First-principles data

## hydrogen-terminated germanium (111) with one Ge-H bond per top-layer atom, etch step (*Ge)GeH2F → *GeH + GeHF(g) (GeHF leaving), 1.25 nm² slab model
HSE06-D3(BJ)//r²SCAN+rVV10 with a CCSD(T) cluster correction results
remark: r2SCAN+rVV10 missed its lab check on desorption
net energy change of the reaction ending in isolated products: 1.71 eV

## HCOO(ads) on F-precovered Ru(0001) with an F areal density of 11.8 × 10^14 cm⁻², lateral cell area: 1.02 nm²
r²SCAN+rVV10//rev-vdW-DF2 results
remark: the same calculation in rev-vdW-DF2 missed its lab check on clean surfaces
E_form (ref. H2O(g), CH4(g), H2(g)): 1.68 eV
change in adsorption energy relative to the clean surface (positive = weaker binding): 0.95 eV

## bilayer of ZrSSe (S-Zr-Se from the bottom) midway between AbC AbC and AbC BcA stacking, sites labeled bottom to top, uppercase for anions and lowercase for cations
r²SCAN+rVV10 results
remark: not checked against measurements
total energy referenced to the AbC AbC stacking order: 25.28 meV per unit cell
perpendicular distance between facing atomic planes of neighbouring layers: 3.208 Å
Δφ (electrostatic potential in vacuum, above minus below): -142.2 mV

## initially clean Ir(111) after adsorption of 11.8 O atoms per nm², removal of one surface atom as IrO2(g), A = 0.76 nm² per surface cell
r²SCAN+rVV10 results
remark: not checked against measurements; a rebuilt layer, which a real surface needn't reach; an upper bound
E_rem, lowest value among the sites found, any ligands sourced from the surface: 5.01 eV